Computed values

Compound, Case, Functional, Remark, Electronic energy of the S = 3 state relative to the S = 2 state [eV]
gaseous Mo(CNMe), name: (methyl isocyanide)molybdenum, PBE0-D3(BJ)//ωB97X-D3(BJ), a ground state's spin is unsure, 0.32